Computed values

compound & symmetry & method & remark & formation energy per atom [eV per atom] \\
\hline
YHg & Pm$\bar{3}$m & WC & - & -0.61 \\
Hf$_{5}$SiN$_{8}$ & I$\bar{4}$ & DFT-PBE & doubtful: it includes the strain energy of another functional's geometry & -1.38 \\
Al6N5Sb & Cm & DFT-PBE & - & -0.77 \\
ilmenite NaBiO3 & R-3 & DFT-r2SCAN & - & -1.28 \\
RbAgBrI & R3m & PBE+D3(BJ) & - & -1.20 \\
Al$_{5}$N$_{2}$Sb$_{2}$As & C2 & WC & doubtful: it includes the strain energy of another functional's geometry & -0.47 \\
PdFePt2Ni4 & Pmmm & DFT (LDA) & - & -0.08 \\
LiGdGeO$_{4}$ & Pnma & PBE+U & - & -2.86 \\
WMoO$_{6}$ & P4/mmm & revTPSS & doubtful: it includes the strain energy of another functional's geometry & -1.84 \\
TaReS$_{4}$ & P$\bar{6}$m2 & PBE+D3(BJ) & - & -0.79 \\
Ti$_{2}$TaNi$_{6}$Pt$_{3}$ & Pmm2 & DFT-PBE & doubtful: it includes the strain energy of another functional's geometry & -0.48 \\
NaHNb$_{2}$O$_{6}$ & R3 & SevenNet-0 (machine-learned potential) & - & -2.08 \\
Si$_{2}$VMo$_{2}$N$_{5}$ & R3m & DFT-PBEsol & - & -0.60 \\
W$_{2}$IrPt & Pmm2 & DFT (LDA) & doubtful: it includes the strain energy of another functional's geometry & -0.29 \\
Hg$_{2}$SSe & R3m & DFT-PBEsol & doubtful & -0.18 \\
ScInN$_{2}$ & P4/mmm & LAK & - & -0.98 \\
GeBiSbSe4 & I-4m2 & PET-OMAD-S (machine-learned potential) & - & -0.20 \\
TaCo$_{2}$ & Fd$\bar{3}$m & DFT-PBEsol & - & -0.26 \\
HfGeSi$_{2}$O$_{8}$ & P3m1 & DFT-PBE & doubtful: it includes the strain energy of another functional's geometry & -2.46 \\
Pt$_{2}$Co$_{3}$Si$_{10}$ & R$\bar{3}$m & DFT-PBEsol & - & -0.55 \\
LiAuO & Fddd & DFT-PBE & - & -0.92 \\
ScAlO$_{3}$ (scandium aluminate) & R3c & DFT-PBE & - & -3.23 \\
NbTiAl$_{10}$ & P312 & DFT-PBE & - & -0.20 \\
In$_{2}$Ga$_{2}$AlP$_{5}$ & C222 & PBEsol+D3(BJ) & doubtful: it includes the strain energy of another functional's geometry & -0.29 \\